DFT results

[DFT-PBEsol] Cu₂InTa (Fm3̄m, no. 225), (110) plane strained biaxially by +3%: lowest ω_opt(Γ) (< 0 if imaginary) = 107.5 cm^-1
[DFT-HSE06] Ti2Rh2SbAs (P-4m2): lowest ω_opt(Γ) (< 0 if imaginary) = 120.5 cm^-1
[MACE-MPA-0 (machine-learned potential)] HfTi₃Zn₄ (I4/mmm, no. 139): lowest ω_opt(Γ) (< 0 if imaginary) = 65.78 cm^-1
[DFT-HSE06] GaPt₂Ti₃ (P4/mmm, no. 123): lowest ω_opt(Γ) (< 0 if imaginary) = 65.09 cm^-1
[SevenNet-l3i5 (machine-learned potential)] Br₆InNiV (P312, no. 149) (remark: not the ground state; doubtful: it relaxed to a cell whose proportions differ from the given one's by over 8%): lowest ω_opt(Γ) (< 0 if imaginary) = 43.80 cm^-1
[PET-MAD-S 1.6 (machine-learned potential)] IrMgZn (Amm2, no. 38): lowest ω_opt(Γ) (< 0 if imaginary) = 64.38 cm^-1
[DFT-r2SCAN] Hg₂MgS₄Sn (Cm, no. 8): lowest ω_opt(Γ) (< 0 if imaginary) = 24.63 cm^-1
[rev-vdW-DF2] Ba₄SrTe₅ (I4/mmm, no. 139): lowest ω_opt(Γ) (< 0 if imaginary) = 26.49 cm^-1